DFT results

r2SCAN gives Ga in place of Si at the interface of ZrSi2(010) on Si(001) (1.69×10¹⁴ per cm²) (remark: the contact is strongly strained; a lone dopant may differ; an idealized interface; this method failed its lab check) a site energy for Si-site substitution in the third atomic plane of ZrSi₂ (referenced to the main interfacial site) of 0.01 eV and an E_rel (Si site, ZrSi₂ interior, main interface site = 0) of -0.14 eV.
r2SCAN gives (111)-oriented TiSi contact on (001)-oriented silicon, with antimony substituted for silicon at the interface (sheet concentration of 1.12×10¹⁴ atoms/cm²) (remark: an idealized interface; this method failed its lab check) an energy change on moving the impurity from the main interface site to a substitutional site in the silicon interior of 0.86 eV, a ΔE (substituting for Si in Si atomic layer 7, with respect to the main interfacial site) of 0.71 eV, a dopant energy on the Si lattice site in the third Si atomic layer from the interface, relative to the primary interface site of 0.28 eV, a ΔE (substituting for Si in Si atomic layer 2, relative to the main interface site) of 0.06 eV, a substitutional impurity energy in the first atomic plane of silicon, referenced to the principal interfacial site of 0.00 eV and an E_rel (Si site, TiSi interior, main interface site = 0) of 1.57 eV.
r2SCAN predicts that CoSi₂(110) contact to Si(110) with germanium substituted for silicon at the interface (sheet concentration of 1.59×10¹⁴ atoms/cm²) (remark: the contact is strongly strained; an idealized interface; this method failed its lab check) has an energy change on moving the impurity from the main interface site to a substitutional site in the silicon interior of 0.01 eV, a substitutional impurity energy in the fifth atomic plane of silicon, referenced to the principal interfacial site of 0.01 eV, a dopant energy on the Si lattice site in the third Si atomic layer from the interface, relative to the primary interface site of 0.00 eV, a ΔE (substituting for Si in Si atomic layer 2, relative to the main interface site) of 0.00 eV, a substitutional impurity energy in the first atomic plane of silicon, referenced to the principal interfacial site of 0.02 eV and an E_rel (Si site, CoSi₂ interior, main interface site = 0) of 0.67 eV.
r2SCAN predicts that B on the shared Ge/Si sublattice at the interface of Ti₅Si₃(0001) with Si₀.₅Ge₀.₅(111) (sheet concentration of 1.88×10¹⁴ atoms/cm²) (remark: another sort of site lies lower; the contact is strongly strained; an idealized interface; this method failed its lab check) has an E_rel (Ge site, Si₀.₅Ge₀.₅ interior, main interface site = 0) of 1.43 eV, an E_rel (Si site, Si₀.₅Ge₀.₅ interior, main interface site = 0) of 1.33 eV, an energy at the Si site in the sixth atomic layer of Si₀.₅Ge₀.₅ relative to the main interface site of 1.15 eV, a site energy for Si-site substitution in the third atomic plane of Si₀.₅Ge₀.₅ (referenced to the main interfacial site) of 0.80 eV, an energy change on moving the impurity from the main interface site to the Si site in the second atomic layer of Si₀.₅Ge₀.₅ of 0.31 eV and a ΔE vs. main interface site (Ge site, Si₀.₅Ge₀.₅ atomic layer 1) of 0.57 eV.
r2SCAN gives substitutional Fe on the Ga or In site at the In₀.₂₅Ga₀.₇₅N/GaN(0001) heterointerface (sheet concentration of 2.85×10¹⁴ atoms/cm²) (remark: a nearly equal site gives another shift) an E_rel (Ga site, In₀.₂₅Ga₀.₇₅N interior, main interface site = 0) of -0.02 eV.
r2SCAN predicts that substitutional Mn on the Ga or In site at the In₀.₅Ga₀.₅P/GaAs(001) heterointerface (sheet concentration of 1.56×10¹⁴ atoms/cm²) has an E_rel (In site, In₀.₅Ga₀.₅P interior, main interface site = 0) of 0.17 eV and an E_rel (Ga site, In₀.₅Ga₀.₅P interior, main interface site = 0) of 0.04 eV.
r2SCAN gives B in place of Si at the interface of NiSi(101) on Si(111) (1.95×10¹⁴ per cm²) (remark: an idealized interface; this method failed its lab check) an energy change on moving the impurity from the main interface site to a substitutional site in the silicon interior of 0.69 eV, an energy for Si-site substitution in the sixth atomic plane of Si with respect to the main interfacial site of 0.59 eV, a dopant energy on the Si lattice site in the third Si atomic layer from the interface, relative to the primary interface site of 0.40 eV, a ΔE (substituting for Si in Si atomic layer 2, relative to the main interface site) of 0.32 eV, a substitutional impurity energy in the first atomic plane of silicon, referenced to the principal interfacial site of 0.00 eV and a ΔE vs. main interface site (Si site, NiSi atomic layer 1) of 0.19 eV.
r2SCAN gives O_i at the NiGe(101)/Ge(111) interface (sheet concentration of 1.79×10¹⁴ atoms/cm²) (remark: another sort of site lies lower; an idealized interface; this method failed its lab check) an E(interstitial in Ge interior) − E(main interface site) of 0.79 eV, a ΔE vs. main interface site (Ge site, NiGe atomic layer 1) of -0.08 eV, an energy of an interstitial at the interface relative to the main interface site of 0.00 eV, an interstitial site energy in the bulk-like region of NiGe, referenced to the main interfacial site of 1.89 eV and an E_rel (Ni site, NiGe interior, main interface site = 0) of 1.68 eV.
r2SCAN gives Cl (interstitial) at the boundary between the Si₀.₇₅Ge₀.₂₅ layer and the underlying Si(110) (sheet concentration of 1.19×10¹⁴ atoms/cm²) (remark: the alloy is an ordered stand-in) an E(interstitial in Si interior) − E(main interface site) of 0.10 eV, an energy of an interstitial at the interface relative to the main interface site of 0.00 eV and an interstitial site energy in the bulk-like region of Si₀.₇₅Ge₀.₂₅, referenced to the main interfacial site of 0.02 eV.
HSE06 gives Be in place of Al, Ga or In at the interface of In0.5Al0.5P on In0.5Ga0.5P(001) (1.55×10¹⁴ per cm²) an E_rel (Ga site, In₀.₅Ga₀.₅P interior, main interface site = 0) of -0.03 eV, an energy on the Ga site in the fourth atomic layer of In₀.₅Ga₀.₅P relative to the main interface site of 0.00 eV, an energy change on moving the impurity from the main interface site to the Ga site in the second atomic layer of In₀.₅Ga₀.₅P of 0.03 eV and an E_rel (Al site, In₀.₅Al₀.₅P interior, main interface site = 0) of 0.18 eV.
HSE06 gives C in place of Si at the interface of Ag(111) on Si(111) (1.95×10¹⁴ per cm²) (remark: an idealized interface; the same calculation in r2SCAN failed its lab check) an energy change on moving the impurity from the main interface site to a substitutional site in the silicon interior of 0.16 eV and a dopant energy on the Si lattice site in the third Si atomic layer from the interface, relative to the primary interface site of 0.00 eV.
HSE06 gives (0001)-oriented Er₃Si₅ contact on (111)-oriented silicon, with gallium substituted for silicon at the interface (sheet concentration of 1.3×10¹⁴ atoms/cm²) (remark: a nearly equal site gives another shift; an idealized interface; the same calculation in r2SCAN failed its lab check) an energy change on moving the impurity from the main interface site to a substitutional site in the silicon interior of 1.02 eV, a dopant energy on the Si lattice site in the third Si atomic layer from the interface, relative to the primary interface site of 0.40 eV, a ΔE (substituting for Si in Si atomic layer 2, relative to the main interface site) of 0.00 eV, an energy change on moving the impurity from the main interface site to the Si site in the second atomic layer of Er₃Si₅ of 0.04 eV and an E_rel (Si site, Er₃Si₅ interior, main interface site = 0) of -0.11 eV.
r2SCAN gives C in place of Si at the interface of C54-TiSi2(010) on Si(001) (1.35×10¹⁴ per cm²) (remark: another sort of site lies lower; the contact is strongly strained; an idealized interface; this method failed its lab check) an interstitial impurity energy in bulk C54-TiSi₂ relative to the main interface site of 1.76 eV and a relative substitution energy, Si site, C54-TiSi₂ bulk, vs. main interface site of 2.82 eV.
r2SCAN predicts that C substituting for Ge or Si at the Ge/Si(110) heterointerface (sheet concentration of 1.59×10¹⁴ atoms/cm²) has an energy change on moving the impurity from the main interface site to a substitutional site in the silicon interior of 0.07 eV, a substitutional impurity energy in the fifth atomic plane of silicon, referenced to the principal interfacial site of 0.07 eV, a dopant energy on the Si lattice site in the third Si atomic layer from the interface, relative to the primary interface site of 0.06 eV, a ΔE (substituting for Si in Si atomic layer 2, relative to the main interface site) of 0.00 eV, a substitutional impurity energy in the first atomic plane of silicon, referenced to the principal interfacial site of 0.07 eV and a substitutional impurity energy in the first atomic plane of germanium, referenced to the principal interfacial site of 0.25 eV.
r2SCAN predicts that Sn-for-Ga substitution at the Au/β-Ga₂O₃ interface, Au(001) on β-Ga₂O₃(100) (sheet concentration of 2.83×10¹⁴ atoms/cm²) (remark: a lone dopant may differ; an idealized interface; this method failed its lab check on Si and Ge) has an energy cost of moving the impurity from the main interface site to a substitutional Ga site in the bulk of β-Ga₂O₃ of 1.57 eV, a relative energy of the substitutional impurity on the Ga site in the sixth atomic layer of β-Ga₂O₃, referenced to the main interface site of 1.50 eV, a ΔE(X_Ga, 4th atomic layer of β-Ga₂O₃) vs. main interface site of 2.21 eV and a defect energy difference from the main interface site, Ga-substitutional in layer 1 of β-phase Ga₂O₃ of 0.00 eV.
r2SCAN predicts that interfacial S_Si in the C49-TiSi₂(010)/Si(001) contact (sheet concentration of 1.69×10¹⁴ atoms/cm²) (remark: a nearly equal site gives another shift; the contact is strongly strained; an idealized interface; this method failed its lab check) has an energy change on moving the impurity from the main interface site to a substitutional site in the silicon interior of 3.31 eV, an energy for Si-site substitution in the sixth atomic plane of Si with respect to the main interfacial site of 3.19 eV, a dopant energy on the Si lattice site in the third Si atomic layer from the interface, relative to the primary interface site of 2.14 eV, a substitutional impurity energy in the first atomic plane of silicon, referenced to the principal interfacial site of 1.40 eV, an E(X_Si, first atomic layer of C49-TiSi₂) − E(X, main interface site) of 0.00 eV and an E_bulk − E_interface for a substitutional dopant on the Si site of C49-TiSi₂, with E_interface taken at the main interface site of 2.49 eV.